First-principles data

Sr$_2$Au$_3$Ga$_4$Al [P$\bar{4}$m2]; r2SCAN; plasma frequency: 5.20 eV; rms Fermi velocity: 7.58 ×10⁵ m/s; resistivity times mean free path: 14.2 ×10⁻¹⁶ Ω m²; lowest plasma frequency: 4.04 eV; highest plasma frequency: 5.70 eV; resistivity times mean free path along best axis: 11.5 ×10⁻¹⁶ Ω m²
ScZr3P4 [P2/c]; r2SCAN; plasma frequency: 4.47 eV; rms Fermi velocity: 6.00 ×10⁵ m/s; resistivity times mean free path: 16.1 ×10⁻¹⁶ Ω m²; lowest plasma frequency: 3.88 eV; highest plasma frequency: 4.87 eV; resistivity times mean free path along best axis: 14.0 ×10⁻¹⁶ Ω m²